Computed values

With DD-RSH-CAM, we obtain for interstitial W in zinc-blende GaAs (F-43m) a nearest-neighbor W-Ga distance (charge state +3) of 2.68 angstrom, a nearest-neighbor W-Ga distance (charge state +2) of 2.56 angstrom, a nearest-neighbor W-Ga distance (charge state +1) of 2.53 angstrom and a nearest-neighbor W-Ga distance (charge state 0) of 2.54 angstrom.